Computed values

* Pd8Au2Te (C2/m), (20-1) surface: r²SCAN surface formation energy 1.26 J m⁻²
* RbScSnO4 (Pm, monoclinic): r²SCAN calculated bandgap 3.43 eV
* Ni2Pt3 (P-1), (121) surface: r²SCAN surface formation energy 1.76 J m⁻²
* Co3Ir5 (C2/c, monoclinic): r²SCAN bulk modulus K 295 GPa
* SrCu4Zn8 (I4/mmm, tetragonal): r²SCAN ρ 7.42 g/cm3, E_hull (compound itself excluded from the hull) 50 meV/atom, E_coh per atom 2.38 eV atom⁻¹, DOS at E_F 0.40 per eV per atom
* SnTa2O6 (Pnma, orthorhombic): QSGW lowest direct quasiparticle bandgap at the QSGW level 4.40 eV
* Sc3NiGe2 (Pnma, orthorhombic): r²SCAN bulk modulus K 95 GPa
* ordered CdSe0.5S0.5 (P3m1, trigonal): r²SCAN ρ 5.16 g/cm3, E_hull (compound itself excluded from the hull) 8 meV/atom, E_coh per atom 2.68 eV atom⁻¹